DFT results

VReS₄ (space group Pmma) | r2SCAN+rVV10 | ρ 5.84 g/cm³ | energy relative to competing phases -50 meV/atom | E_coh 5.12 eV per atom
ScTiB₄(0001) (space group P6/mmm) | r2SCAN | surface energy γ 3.47 J m-2